DFT results

According to r²SCAN + defect scattering theory, orthorhombic HfSi₂ [Cmcm] (remark: not checked against measurements; may not be converged with the cell's size) has a dilute-limit defect resistivity per at.% of excess Hf, compensated by vacancies on the Si 4c site whose nearest neighbour is Si, 2.39 Å away of 92.7 μΩ-cm.